| Formula | Space group | Method | Bulk modulus K [GPa] |
|---|---|---|---|
| SnLaRbBr6 | P312, #149 | GGA-PBEsol | 10 |
| Zn3AgZr4 | P4/mmm, #123 | GGA-PBEsol | 118 |
| AlPtY2 | Amm2, #38 | PET-MAD-S 1.6 (machine-learned potential) | 75 |
| potassium hexafluorobismuthate(V) | P312, #149 | GGA-PBEsol | 9 |
| GaRuMg | I4mm, #107 | HSE | 90 |
| Ag4Hf4Sc3Y | Cm, #8 | PET-MAD-S 1.6 (machine-learned potential) | 79 |
| NiPdZrSi2 | I-4m2, #119 | HSE | 178 |
| ordered Ge0.5Si0.5O2 | Cmmm, #65 | r²SCAN | 283 |
| Ni2PdPtSi2 | P4mm, #99 | PET-OMat-S (machine-learned potential) | 194 |
| Al2ZnMgSr | I-4m2, #119 | MACE-MPA-0 (machine-learned potential) | 40 |
| In5Al3Sb8 | Cm | MACE-MPA-0 (machine-learned potential) | 44 |
| GaRh3CaGe | P-6m2, #187 | HSE | 145 |
| Sr2BaSi6 | R-3, #148 | GGA-PBEsol | 59 |
| ordered HgS0.25Se0.5Te0.25 | P-4m2, #115 | PET-OMat-S (machine-learned potential) | 40 |
| Nb2TiMo | Cmm2 | MACE-MPA-0 (machine-learned potential) | 162 |
| RhCoTa | C2/m, #12 | PET-OMat-S (machine-learned potential) | 235 |